HSE06@PBE gives K<sub>2</sub>NaInAs<sub>2</sub> [Ibam] a calculated smallest direct gap of 1.173 eV.

r2SCAN meta-GGA predicts that Li<sub>4</sub>YNbN<sub>4</sub> [P2/m] has a calculated smallest direct gap of 1.242 eV.